GaSrCsCl₆ (P312)
functional: PBEsol
enthalpy of formation: -1.82 eV per atom

Zn₂Hg₂MgSe₅ (I4̄m2)
functional: r²SCAN
enthalpy of formation: -0.71 eV per atom

CuNi₂Sb (Fm3̄m)
functional: LDA
enthalpy of formation: -0.13 eV per atom

H₂InBr₅ (P1)
functional: LDA
remark: doubtful: it includes the strain energy of another functional's geometry
enthalpy of formation: -0.76 eV per atom

Cd₂PbRb₂S₄ (C2/m)
functional: PBEsol
enthalpy of formation: -0.83 eV per atom

Ga₄ZnP₄S (R3m)
functional: PET-OMAD-S (machine-learned potential)
enthalpy of formation: -0.47 eV per atom

NiIrSi₂ (Pmn2₁)
functional: vdW-DF
remark: doubtful: it includes the strain energy of another functional's geometry
enthalpy of formation: -0.44 eV per atom

SnMgO₃ (R32)
functional: PBEsol+D3(BJ)
remark: doubtful: it includes the strain energy of another functional's geometry
enthalpy of formation: -2.21 eV per atom

SnTiBa₂S₆ (Fm3̄m)
functional: PBEsol
enthalpy of formation: -1.34 eV per atom

TaIrSn (F-43m)
functional: PET-OMAD-S (machine-learned potential)
enthalpy of formation: -0.49 eV per atom

YLaSbN₂ (I4mm)
functional: LDA
remark: doubtful: it includes the strain energy of another functional's geometry
enthalpy of formation: -1.00 eV per atom

AlGa₄As₃Sb₂ (R3m)
functional: r²SCAN
enthalpy of formation: -0.36 eV per atom